Calculated properties

formula, system, functional, remark, result
"O-precovered Ru(0001) (0.25 ML, hcp sites, 2×2)", "O atom (in O2Ru; bonded to Ru) of reacted RuO4 (split into O2Ru (on Ru) and 2 × O (on Ru)), adsorbate coverage of 0.99 per nm²", r2SCAN ΔSCF on r2SCAN+rVV10 geometries, not checked against measurements; other products may be lower, "O 1s binding energy shift relative to O bonded to Ru in gas-phase RuO4 (work function of the adsorbate-free surface added) -4.63 eV; initial-state part of BE(O 1s) + Φ(adsorbate-free surface) − BE(1s of Ru-bonded O in RuO4 gas) -1.10 eV; core-hole screening part of the O 1s CLS relative to O bonded to Ru in an isolated RuO4 molecule, with the pre-adsorption surface work function added to the binding energy -3.53 eV"
amorphous 2:1:2 indium-gallium-zinc oxide, O atom (of those within 4 Å) whose 1s level changes most at an O vacancy holding one H (charge -1; with two electrons trapped on metals), r2SCAN ΔSCF, "not checked against measurements; a learned potential made the glass; without the cell's charged background, about 0.2 eV higher per unit of positive charge; most sites may ionize in a larger cell; some sites aren't minima in HSE06; some sites include a lasting rearrangement of the glass; most sites are probably less stable than at charge +1", "avg. ΔBE(O 1s) (10 sites, vs. mean O BE of the defect-free film) -0.19 eV; Eb(O 1s, lowest of 10 sites) − Eb(O 1s, defect-free film mean) -0.92 eV; O 1s chemical shift with respect to the average O 1s binding energy in the defect-free film, highest of 10 sites 0.63 eV"
clean Si(100)-p(2×2) surface with asymmetric dimers, "O atom (in Cl2MoO; bonded to Mo, and to Si of the surface) of reacted MoOCl4 (split into Cl2MoO (on Si) and 2 × Cl (on Si)), adsorbate coverage of 0.85 per nm²", HSE06 ΔSCF on r2SCAN+rVV10 geometries, "not checked against measurements; other products may be lower; less sure, as electrons probably drifted into a level that the hole pulls down", O 1s core-level shift (CLS) from the line of O bound to Mo in gas-phase MoOCl4 -2.92 eV
amorphous InGaZnO4 of low density (4.75 g/cm³), O atom (of those within 4 Å) whose 1s level changes most at an O vacancy (charge 0), LAK ΔSCF on r2SCAN geometries, not checked against measurements; a learned potential made the glass; some sites aren't minima in HSE06; some sites include a lasting rearrangement of the glass, "avg. ΔBE(O 1s) (30 sites, vs. mean O BE of the defect-free film) -0.20 eV; Eb(O 1s, lowest of 30 sites) − Eb(O 1s, defect-free film mean) -1.04 eV; O 1s chemical shift with respect to the average O 1s binding energy in the defect-free film, highest of 30 sites 0.64 eV; intersite spread in the chemical shift of the O 1s photoelectron binding energy (1σ, 30 sites) 0.47 eV; mean O 1s binding-energy shift of the 5 sites coordinated by 2 In and 1 Ga, referenced to the mean for O in the defect-free film -0.30 eV; mean O 1s binding-energy shift of the 5 sites coordinated by 2 In and 1 Zn, referenced to the mean for O in the defect-free film -0.52 eV"
SiO2 on (111)-oriented Si, O atom (bonded to 2 Si at 1.64 Å with an angle of 122°; 2.6 Å from the defect's centre; 2.6 Å into the amorphous SiO2 from the interface) at an O vacancy (charge 0; 2.2 Å into the amorphous SiO2 from the interface) in a stack, r2SCAN ΔSCF on HSE06 geometries, atoms' shifts narrowly missed their lab check; one small model of the interface, O 1s core-level shift (CLS) referenced to the same atom in the defect-free cell -0.38 eV
interface model of orthorhombic Hf0.5Zr0.5O2(100) on a-Al2O3, "O atom (bonded to 2 Al at 1.87 to 1.93 Å, 1 Zr at 2.20 Å and 1 Hf at 2.22 Å; 0.4 Å into the orthorhombic Hf0.5Zr0.5O2 from the interface) in a stack", PBEsol ΔSCF on HSE06 geometries, atoms' shifts narrowly missed their lab check; one small model of the interface; the alloy is an ordered stand-in, shift in oxygen 1s binding energy from the average for atoms inside the orthorhombic-phase Hf0.5Zr0.5O2 0.49 eV; initial-state part of the O 1s shift (relative to the mean line inside the orthorhombic Hf0.5Zr0.5O2) -0.02 eV; final-state (screening) part of the O 1s shift (relative to the mean line inside the orthorhombic Hf0.5Zr0.5O2) 0.51 eV
amorphous In-Ga-Zn oxide (In:Ga:Zn = 1:3:6), "O atom (of a hydroxyl; neighbours Ga at 1.90 Å (which has 4 O), Zn at 2.08 Å (4 O), Zn at 2.18 Å (4 O); H at 1.005 Å; 1.01 Å from the defect) at interstitial H (charge -1; as a hydroxyl; nearest metals Ga at 2.3 Å, Zn at 2.4 Å, Zn at 2.7 Å, Zn at 2.8 Å and In at 3.0 Å)", HSE06 ΔSCF on r2SCAN geometries, "a learned potential made the glass; metals trap two of the electrons, and in HSE06 such forms are almost never as stable as charge +1; without the cell's charged background, about 0.2 eV higher per unit of positive charge", "O 1s chemical shift in binding energy, referenced to the average of all O sites in the defect-free film 2.07 eV"
amorphous 5:1:6 indium-gallium-zinc oxide, "O atom (neighbours Zn at 1.90 Å (which has 3 O), Zn at 1.90 Å (4 O), In at 2.06 Å (6 O); 3.2 Å from the defect) at an O vacancy holding one H (charge -1; as H on metal; the missing O was bonded to 1 In, 1 Ga and 1 Zn; nearest metals In at 1.7 Å, In at 2.0 Å, In at 2.3 Å, Zn at 2.3 Å and Zn at 3.7 Å)", HSE06 ΔSCF on r2SCAN geometries, "not checked against measurements; a learned potential made the glass; the structure isn't a minimum in HSE06; metals trap two of the electrons, and in HSE06 such forms are almost never as stable as charge +1; without the cell's charged background, about 0.2 eV higher per unit of positive charge", "O 1s chemical shift in binding energy, referenced to the average of all O sites in the defect-free film -0.39 eV"
m-HfO2(001)/a-SiO2 heterostructure, O atom (bonded to 4 Hf at 2.11 to 2.52 Å; 2.5 Å from the defect's centre; 2.6 Å into the monoclinic HfO2 from the interface) at an O vacancy (charge 0; 1.5 Å into the monoclinic HfO2 from the interface) in a stack, HSE06 ΔSCF, atoms' shifts narrowly missed their lab check; one small model of the interface, "ΔBE of O 1s (reference: mean line inside monoclinic HfO2, defect absent) 0.29 eV"
baddeleyite-type hafnia, "substitutional beryllium on the hafnium site, charge -2, atom: O with 1 Be at 1.53 Å and 2 Hf at 2.05 to 2.11 Å, 1.5 Å from the defect", HSE06 ΔSCF on r2SCAN geometries, such values missed their lab check, oxygen 1s core-electron binding energy minus its value at the same site in the defect-free lattice -0.27 eV; O 1s XPS chemical shift vs. the mean of all oxygen sites in the defect-free crystal -0.53 eV
Si4O5N2 on (001)-oriented Si, O atom (bonded to 2 Si at 1.63 to 1.64 Å with an angle of 139°; 2.6 Å from the defect's centre; 1.4 Å into the amorphous Si4O5N2 from the interface) at an O vacancy (charge 0; 1.3 Å into the amorphous Si4O5N2 from the interface) in a stack, r2SCAN ΔSCF on HSE06 geometries, atoms' shifts narrowly missed their lab check; one small model of the interface, "O 1s BE shift (reference: mean peak position inside the amorphous Si4O5N2, defect absent) -1.02 eV"
"β-Si3N4(0001) (6.0 NH2/nm², 6.0 NH/nm²)", "O atom (in C4H8O; bonded to C, and to Si of the surface) of reacted butanal (turned into C4H10NO (with NH2 from the slab, on Si)), adsorbate coverage of 0.67 per nm²", r2SCAN ΔSCF on r2SCAN+rVV10 geometries, not checked against measurements; other products may be lower, core-level O 1s binding-energy shift (relative to O bonded to C in gaseous butanal) -2.38 eV; initial-state part of the O 1s shift (relative to O bonded to C in gaseous butanal) -0.83 eV; final-state (screening) part of the O 1s shift (relative to O bonded to C in gaseous butanal) -1.55 eV